Computed values

Compound  Symmetry  System  Theory  Remark  p-orbital spin population in the atom's PAW sphere [electrons]
monoclinic HfO2  P21/c, #14  Zr_Hf-In_Hf, charge +1, spin 1, about C1 symmetry, nucleus: O with 2 Hf at 2.07 to 2.10 Å and 1 In at 2.08 Å, 2.77 Å from the atom with the most spin  HSE06 hybrid DFT  -  0.063
wurtzite AlN  P63mc  Ge on Al's site next to a vacancy of N, charge -1, spin 1/2, about Cs symmetry, nucleus: N with 4 Al at 1.89 to 1.98 Å, 1.98 Å from the atom with the most spin, mean of 2 alike  HSE06 hybrid DFT  this charge is never the stable one  0.016
sinoite (N2OSi2)  -  F_O-B_Si, charge -1, spin 1/2, about C1 symmetry, nucleus: O with 2 Si at 1.61 to 1.63 Å, 4.08 Å from the atom with the most spin  HSE06 hybrid DFT  this charge is never the stable one  0.002
GaInO4Zn  P2/m, #10  Sn_Ga-Li_Zn, Ga and Zn ordered in rows, charge +1, spin 1/2, about C1 symmetry, nucleus: O with 2 Ga at 1.91 to 2.12 Å and 2 Zn at 1.97 to 2.01 Å, 2.69 Å from the atom with the most spin  HSE06 hybrid DFT  -  0.036
α-Al2O3  R-3c, #167  point defect Li_Al, charge -1, spin 1/2, about C1 symmetry, nucleus: O with 3 Al at 1.79 to 1.90 Å and 1 Li at 1.90 Å, 2.95 Å from the atom with the most spin  HSE06 hybrid DFT  -  0.017
alpha-quartz O2Si  P3221, #154  Li_i-Mg_Si, charge +1, spin 1, about C2 symmetry, nucleus: O with 1 Si at 1.68 Å and 1 Mg at 1.96 Å, with the most spin, mean of 2 alike  HSE06 hybrid DFT  the ground state is unsure  0.683
tetragonal O3SrTi  I4/mcm, #140  point defect Mo_Ti, charge +1, spin 1/2, about C1 symmetry, nucleus: O with 1 Mo at 1.86 Å, 1 Ti at 2.14 Å and 2 Sr at 2.69 to 2.73 Å, 1.86 Å from the atom with the most spin  HSE06 hybrid DFT  some of the distortion may be the host's own  -0.021
rutile GeO2  P42/mnm, #136  v_O-F_O, charge 0, spin 1/2, about C2v symmetry, nucleus: O with 3 Ge at 1.85 to 1.87 Å, 1.87 Å from the atom with the most spin, mean of 2 alike  HSE06 hybrid DFT  -  0.040
A-La2O3  -  Ge_La-F_O, charge +1, spin 1/2, on the O site with 6 La at a mean 2.73 Å, about Cs symmetry, nucleus: O with 1 Ge at 1.93 Å and 3 La at 2.50 to 2.58 Å, 1.93 Å from the atom with the most spin, mean of 2 alike  HSE06 hybrid DFT  this charge is never the stable one  0.103
GaN  -  Ge_Ga-Fe_Ga, charge +1, spin 5/2, about Cs symmetry, nucleus: N with 1 Ge at 1.88 Å, 2 Ga at 1.98 Å and 1 Fe at 2.01 Å, 2.01 Å from the atom with the most spin  HSE06 hybrid DFT  -  0.079
HfZrO4  Pc  Ga on Hf's site next to W on Hf's site, polar orthorhombic phase, Hf and Zr in alternate (001) planes, charge -2, spin 3/2, about C1 symmetry, nucleus: O with 2 Zr at 2.11 to 2.23 Å, 1 W at 2.19 Å and 1 Hf at 2.26 Å, 2.19 Å from the atom with the most spin  HSE06 hybrid DFT  -  0.019
MgO  -  N_O-Ga_Mg, charge +1, spin 1/2, about C2v symmetry, nucleus: O with 6 Mg at 2.10 to 2.14 Å, 2.92 Å from the atom with the most spin, mean of 2 alike  HSE06 hybrid DFT  -  0.042
h-BN  P63/mmc  C on B's site next to Si on B's site, at the measured lattice, charge +1, spin 1/2, about C1 symmetry, nucleus: N with 2 B at 1.41 to 1.44 Å and 1 Si at 1.68 Å, 1.68 Å from the atom with the most spin  HSE06 hybrid DFT  -  0.043
cubic In2O3  -  point defect Co_In, charge -1, spin 3/2, on the In site with 6 O at a mean 2.19 Å, about C2 symmetry, nucleus: O with 3 In at 2.11 to 2.16 Å and 1 Co at 2.24 Å, 2.24 Å from the atom with the most spin, mean of 2 alike  HSE06 hybrid DFT  -  0.025